formula; space group; system; method; misfit strain for the best simple lattice match to Si(111) [%]; lattice mismatch strain on Si(111) (best symmetry-preserving match) [%]; misfit strain for the best simple symmetry-preserving match to Si(111) [%]; area of the smallest cell lattice-matched to silicon (111) to within 2% [Å²]
Lu-Pd-Al compound LuPd2Al; P63/mmc; substrate: Si(111); r2SCAN meta-GGA; 10.7; 3.1; 10.7; 116